Simulation summary

Q: What does RPBE//r2SCAN+rVV10 give for the etch step (*Si)3SiF + CF2(g) → (*Si)2SiF-CF2-*Si (CF2 inserting into the Si-Si back bond) on Si(111) with one F on each top Si atom (lateral cell area of 1.15 nm²) (remark: not checked against measurements)?
A: The E$_{ads}$ before reaction (negative = bound) is 0.33 eV and the energy of the product relative to the separated reactants is -0.10 eV.